First-principles data

According to BLYP, CrFe2Ir9 (P-3m1) (remark: doubtful: it includes the strain energy of another functional's geometry) has an excess enthalpy over a mechanical mixture of Pm-3m FeIr3 and Pm-3m CrIr3 of -2.473 meV per atom.